Simulation summary

r²SCAN+rVV10 predicts that a 2-atom Nb cluster on TiN(111), with a full layer of O in the places of the next N (lowest heaped or upright form) (remark: the program warned about an electronic state; an idealized termination) has a d_min(Nb-Nb) in the cluster of 2.25 Å, a nearest-neighbor distance to a surface O atom of 2.07 Å, a net atomic charge summed over the cluster, Bader method of 1.39 e, a net Hirshfeld spin moment of the cluster of 2.4 Bohr magnetons and a cluster–support adhesion energy, E_adh (gas-phase cluster fixed in the adsorbed geometry as reference, positive for binding) of 3.70 eV.